DFT results

1. tetragonal La2Rh2Cd (P4/mbm, No. 127), cell and coordinates from the r²SCAN meta-GGA: LAK ballistic conductance per unit area across the (001) plane 0.386 ×10¹⁵ S/m², ballistic conductance per unit area across the (100) plane 0.282 ×10¹⁵ S/m², ballistic conductance per unit area across the (110) plane 0.266 ×10¹⁵ S/m², ballistic conductance per unit area across the (101) plane 0.367 ×10¹⁵ S/m², ballistic conductance per unit area across the (111) plane 0.353 ×10¹⁵ S/m²
2. hexagonal YAuGe (P6_3mc, No. 186), cell and coordinates from the r²SCAN meta-GGA: DFT-PBEsol ballistic conductance per unit area across the (0001) plane 0.0521 ×10¹⁵ S/m², ballistic conductance per unit area across the (10-10) plane 0.0862 ×10¹⁵ S/m², ballistic conductance per unit area across the (11-20) plane 0.0874 ×10¹⁵ S/m², ballistic conductance per unit area across the (10-11) plane 0.0804 ×10¹⁵ S/m²
3. tetragonal Ca5Ag3 (I4/mcm, No. 140), cell and coordinates from the r²SCAN meta-GGA: r²SCAN + SOC ballistic conductance per unit area across the (001) plane 0.318 ×10¹⁵ S/m², ballistic conductance per unit area across the (100) plane 0.359 ×10¹⁵ S/m², ballistic conductance per unit area across the (110) plane 0.360 ×10¹⁵ S/m², ballistic conductance per unit area across the (101) plane 0.354 ×10¹⁵ S/m², ballistic conductance per unit area across the (111) plane 0.358 ×10¹⁵ S/m²
4. CrB-type SrSi, relaxed using the r2SCAN functional, c the shortest axis and b the longest: DFT (r2SCAN) ballistic conductance per unit area across the (111) plane 0.196 ×10¹⁵ S/m²
5. orthorhombic ScPtSi (Pnma, No. 62), crystal structure from r2SCAN, cell edges b, a, c in order of increasing length: r²SCAN + SOC ballistic conductance per unit area across the (001) plane 0.236 ×10¹⁵ S/m², ballistic conductance per unit area across the (100) plane 0.299 ×10¹⁵ S/m², ballistic conductance per unit area across the (010) plane 0.596 ×10¹⁵ S/m², ballistic conductance per unit area across the (110) plane 0.521 ×10¹⁵ S/m², ballistic conductance per unit area across the (101) plane 0.280 ×10¹⁵ S/m², ballistic conductance per unit area across the (011) plane 0.534 ×10¹⁵ S/m²
6. TaNiB2 (Pnma), r2SCAN structure, axes b < a < c: DFT (r2SCAN) ballistic conductance per unit area across the (001) plane 0.190 ×10¹⁵ S/m², ballistic conductance per unit area across the (100) plane 0.441 ×10¹⁵ S/m², ballistic conductance per unit area across the (010) plane 0.365 ×10¹⁵ S/m², ballistic conductance per unit area across the (110) plane 0.357 ×10¹⁵ S/m², ballistic conductance per unit area across the (101) plane 0.376 ×10¹⁵ S/m², ballistic conductance per unit area across the (011) plane 0.348 ×10¹⁵ S/m²
7. LaNi2Sn2 (P4/nmm), r2SCAN structure: LAK ballistic conductance per unit area across the (001) plane 0.449 ×10¹⁵ S/m², ballistic conductance per unit area across the (100) plane 0.594 ×10¹⁵ S/m², ballistic conductance per unit area across the (110) plane 0.607 ×10¹⁵ S/m², ballistic conductance per unit area across the (101) plane 0.591 ×10¹⁵ S/m², ballistic conductance per unit area across the (111) plane 0.600 ×10¹⁵ S/m²
8. orthorhombic CaNiIn2 (Cmcm, No. 63), at the r2SCAN equilibrium geometry, lattice constants ordered a < c < b: DFT-PBEsol ballistic conductance per unit area across the (111) plane 0.532 ×10¹⁵ S/m²
9. paolovite (Pd2Sn), crystal structure from r2SCAN, cell edges b, a, c in order of increasing length: DFT-PBEsol ballistic conductance per unit area across the (111) plane 0.553 ×10¹⁵ S/m²
10. YNiSi3 (Cmmm), r2SCAN structure, axes a < c < b: LAK ballistic conductance per unit area across the (001) plane 0.437 ×10¹⁵ S/m², ballistic conductance per unit area across the (100) plane 0.465 ×10¹⁵ S/m², ballistic conductance per unit area across the (010) plane 0.212 ×10¹⁵ S/m², ballistic conductance per unit area across the (110) plane 0.458 ×10¹⁵ S/m², ballistic conductance per unit area across the (101) plane 0.421 ×10¹⁵ S/m², ballistic conductance per unit area across the (011) plane 0.430 ×10¹⁵ S/m²
11. orthorhombic ZrAu3 (Pmmn, No. 59), at the r2SCAN equilibrium geometry, lattice constants ordered a < c < b: hybrid DFT (HSE06) ballistic conductance per unit area across the (001) plane 0.386 ×10¹⁵ S/m², ballistic conductance per unit area across the (100) plane 0.461 ×10¹⁵ S/m², ballistic conductance per unit area across the (010) plane 0.690 ×10¹⁵ S/m², ballistic conductance per unit area across the (110) plane 0.534 ×10¹⁵ S/m², ballistic conductance per unit area across the (101) plane 0.457 ×10¹⁵ S/m², ballistic conductance per unit area across the (011) plane 0.546 ×10¹⁵ S/m²
12. orthorhombic YNiGa2 (Cmcm, No. 63), at the r2SCAN equilibrium geometry, lattice constants ordered a < c < b: LAK ballistic conductance per unit area across the (001) plane 0.314 ×10¹⁵ S/m², ballistic conductance per unit area across the (100) plane 0.532 ×10¹⁵ S/m², ballistic conductance per unit area across the (010) plane 0.336 ×10¹⁵ S/m², ballistic conductance per unit area across the (110) plane 0.517 ×10¹⁵ S/m², ballistic conductance per unit area across the (101) plane 0.493 ×10¹⁵ S/m², ballistic conductance per unit area across the (011) plane 0.364 ×10¹⁵ S/m²